First-principles data

HfZrO4 (Pc), Mg on Hf's site next to N on O's site, polar orthorhombic phase, Hf and Zr in alternate (001) planes, charge +2, spin 1/2, on the O site with 2 Hf and 1 Zr at a mean 2.11 Å, about C1 symmetry, nucleus: Zr with 7 O at 2.09 to 2.29 Å, 3.02 Å from the atom with the most spin by HSE06 (remark: the isotropic part lacks core polarization) -> axial ⁹¹Zr hyperfine coupling b (A∥ = a + 2b) -3.31 MHz